Computed values

At the r2SCAN shifted to the HSE06 gap+SOC level, AgBiSnS3 (P21/m) shows a n(589 nm) at 39° from the a axis of 3.62, a RI at 589 nm (along b) of 4.51 and a 589 nm refractive index for polarization 30° off the c-axis of 4.49.
At the r2SCAN level, MnFe₂ (C2/m) shows a calculated band gap E_g of 0.0 eV.